Simulation summary

Within GGA-PBE, BaSrTi2O6 [I4mm] (+4.5% shear strain between [001] and [100]) (remark: doubtful: the reference from which the result counts may be unsound) is found to have an E(ε) − E(0) of 5.468 meV per atom.
Within MACE-MPA-0 (machine-learned potential), an atomically thin sheet of Ni<sub>2</sub>PClBr<sub>2</sub> (ε<sub>yy</sub> = +3%, other strain components zero, y in-plane and ⊥ shortest lattice vector) is found to have an E(ε) − E(0) of 1.999 meV per atom and a uniaxial stress as force per unit width (positive for tension) of 0.752 N/m.